Au (Fm-3m), free-standing 1.19 nm thick (111) film, 5 atomic layers, with 6.8 H atoms/nm² adsorbed in an ordered layer on the top face; RPBE on rescaled r2SCAN geometries (remark: not checked against measurements); adsorption energy per H atom (against ½ H2, negative if bound, without zero-point energy) 0.30 eV